First-principles data

PBEsol gives the nitrogen–niobium complex (NS–NbW) in tungstenite (tungsten disulphide) [P6_3/mmc, #194] (2H polytype, at the measured lattice, charge 0, Cs symmetry) an average distance between the defect N atom and 2 neighboring W atoms of 1.986 angstrom.